Computed values

At the r2SCAN on r2SCAN+rVV10 geometries level, the reaction Si-O + HCl → Si-Cl + H-O of one molecule with one Si-O bond in Si₄O₅N₂ glass (typical-bond average, N = 3) (remark: barely checked against measurements; a learned potential made the glass; probably about 0.2 eV too low, to judge by coupled cluster on molecules; many such bonds gave no path; at some sites the attacked bond doesn't fully break; at some sites a higher saddle may lie on the way) shows an energy of the activated complex relative to the free gas and the bare glass of 1.99 eV and an E_a (from the molecule's lowest state next to the bond) of 1.26 eV. According to DFT (r2SCAN), Pd migration by the interstitial mechanism in Ti2CN (I41/amd) (an ordered alloy) has a q_Bader(Pd) at the transition state of -0.08 e, a magnetic moment of Pd at the transition state of 0 μ_B, a relaxation volume ΔV_rel at the transition state of 25.0 Å^3, a nearest palladium-nitrogen distance at the transition state of 1.91 Å, a nearest palladium-carbon distance at the transition state of 1.94 Å and a nearest palladium-titanium distance at the transition state of 2.07 Å. According to hybrid DFT (HSE06), Oᵢ-Hf(La) in hexagonal lanthana (#164) (charge +2, spin 1/2, about C1 symmetry, nucleus: Hf with 6 O at 2.05 to 2.27 Å, part of the defect, 3.2 Å from the atom with the most spin) has a net unpaired spin inside the atomic Voronoi polyhedron of -0.011 electrons and a d-projected spin magnetization within the atom's PAW sphere of -0.008 electrons. According to PBEsol ΔSCF on r2SCAN+rVV10 geometries, an O atom (bonded to Mo) of intact adsorbed MoO2Cl2 on hydroxylated anatase TiO₂(001) surface (4.7 terminal OH/nm²) (adsorbed at a surface density of 0.78 × 10¹⁴ per cm²) (remark: its lab check passed, but had no case like this; the real surface's full reconstruction is left out) has an O 1s core ionization energy (relative to the vacuum level of the surface with no adsorbate, calibrated using one experimental peak) of 537.10 eV and a binding energy offset of the oxygen 1s photoemission peak from the substrate's own peak of 1.42 eV. According to r2SCAN + T-matrix and Boltzmann transport, a Hf(Ga) center in gallium antimonide-I (charge +1, defect conc. 1E20 cm-3, w/o free-carrier scattering) (remark: this method missed its lab check on dopants that give free carriers; the defect's scattering is probably a little low) has a phonon thermal conductivity degradation (T = 300 K) of 59 % and a defect contribution to the thermal resistivity at room temperature of 40 m K/kW. At the harmonic transition-state theory on optB88-vdW//rev-vdW-DF2 level, the reaction Zr(CH3CH(CH2)CH3)F3* → Zr(CH3C(CH2)CH3)F3* + H* on Al-terminated D023-ZrAl3(110) (remark: the same calculation in rev-vdW-DF2 missed its lab check on barriers; the barrier may be too low, as DFT didn't follow the whole path) shows a log10 k_f(200 °C) in s⁻¹ of 10.4, a log10 k_f(300 °C) in s⁻¹ of 11.0, a log10 k_f(400 °C) in s⁻¹ of 11.3 and a lg(k_rev/s⁻¹) at 300 °C, site-normalised, unit coverages of 10.1. According to r2SCAN ΔSCF on r2SCAN+rVV10 geometries, a surface O atom (bonded to H and Ga, and to Al of the adsorbate; level with the adsorbate-free surface's top heavy atom) beside the adsorbed product of the step O-H* + AlMe3 → O-AlMe2* + CH4 on GaAs(110) surface with every topmost Ga capped by one OH and every topmost As by one H (adsorbed at a surface density of 0.74 × 10¹⁴ per cm²) (remark: its lab check passed, but had no case like this; the surface is metastable, as it has a lower form; the product may have lower forms) has an O 1s core ionization energy (relative to the vacuum level of the surface with no adsorbate, calibrated using one experimental peak) of 537.09 eV. At the DFT (r2SCAN) level, Pca2₁ HfO₂ with 6.25% Lu on cation sites, compensated by vacancies on 1.56% of O sites (polar-phase (111) in-plane lattice, ε_∥ = 0%, this phase in its lowest-energy epitaxial orientation, single quasirandom Hf₃₀Lu₂O₆₃ supercell) (remark: not checked against measurements) shows a computed band gap (counting any defect levels) of 3.9 eV. According to transition-state theory with Eckart tunneling on r2SCAN-D4//ωB97X-D3(BJ), the gas-phase conversion of TaCl₄I to TaCl₃I₂ via protonolysis by HI with release of HCl (remark: the same calculation in ωB97M-V missed its lab check on rates) has a decadic logarithm of the reaction rate constant in cm³ per molecule per second at 100 °C in the high-pressure limit of -16.6, a decadic logarithm of the reaction rate constant in cm³ per molecule per second at 200 °C in the high-pressure limit of -16.0, a decadic logarithm of the reaction rate constant in cm³ per molecule per second at 300 °C in the high-pressure limit of -15.5 and a decadic logarithm of the reaction rate constant in cm³ per molecule per second at 400 °C in the high-pressure limit of -15.2. According to DFT (r2SCAN), Pca2₁ ZrO₂ with 6.25% Ca on cation sites, compensated by vacancies on 3.12% of O sites (biaxially strained (0%) (001) film, one Zr₃₀Ca₂O₆₂ special quasi-random supercell, monodomain state, direction 1 the long axis and direction 3 the polar axis, with P measured from fluorite) (remark: not checked against measurements; the polar phase is strongly distorted) has an elastic constant C11 of 321 GPa, an elastic constant C22 of 401 GPa, an elastic constant C33 of 397 GPa, an elastic constant C23 of 132 GPa, an elastic constant C13 of 105 GPa and an elastic constant C12 of 126 GPa. According to hybrid DFT (HSE06), a regular Si-Si bond with added 2 F near the interface of SiO2 on Si0.5Ge0.5(001) strained to Si (1.6 Å into the Si0.5Ge0.5 from interface 1) (remark: one site in one model; shallow levels aren't counted; its depth differs with its charge) has a defect charge q stable over the whole Si₀.₅Ge₀.₅ bandgap of 0.00 e. At the DFT (r2SCAN) level, Bi at the Σ9 (114)[1-10] symmetric tilt grain boundary in bcc Mo (one solute atom per 0.84 nm²) (remark: this method missed its lab check) shows a segregation energy at the preferred site with respect to the substitutional position in bulk Mo (negative = exothermic) of -1.97 eV. At the DFT (r2SCAN) level, N(O)-La(Zr) in baddeleyite (zirconium dioxide) (lowest-energy configuration for each charge state) (remark: its two charges lie on unlike sites or axes; not checked against measurements) shows a (0/+) level relative to the valence band maximum of 1.32 eV, a d(E_T − E_V)/dp, +1/0 level of -23 meV/GPa and a pressure coefficient of the (+1/0) transition level relative to the conduction band, as depth below the CBM of 23 meV/GPa. At the r2SCAN ΔSCF on r2SCAN+rVV10 geometries level, a C atom (bonded to 3 H and C; one of 4 alike) of intact adsorbed SiH3(NiPr2) on bare (100)-oriented silicon surface with asymmetric dimers in a primitive (2×2) pattern (adsorbed at a surface density of 0.85 × 10¹⁴ per cm²) (remark: not checked against measurements; at best metastable, as a reacted form is lower) shows a C 1s binding energy shift relative to C bonded to 3 H and C in gas-phase SiH₃(NiPr₂) of -0.38 eV. According to PBEsol (partly with r2SCAN force constants) + T-matrix and Boltzmann transport, a Sc(Al) center in alpha-aluminum oxide (#167) (charge state -1, 1 unpaired electron, free-carrier scattering neglected, defect concentration 1×10²⁰ cm⁻³, directionally averaged) (remark: the same calculation in r2SCAN missed its lab check on dopants that give free carriers; the defect's scattering is probably a little low; leaves out scattering by the defect's spin or reorientation; sensitive to a small gap between the defect's levels) has a phonon thermal conductivity degradation (T = 300 K) of 14 % and a defect contribution to the thermal resistivity at room temperature of 4.6 m K/kW. According to hybrid DFT (HSE06), a Hf(Mg) center in ordered Mg₀.₅Zn₀.₅O (#26) (ordered phase of the alloy) (remark: this charge state isn't settled) has a minimum Hf–O interatomic distance in charge state +2 of 1.96 Å and an off-centre displacement of the Hf atom at charge +2 of 0.08 Å.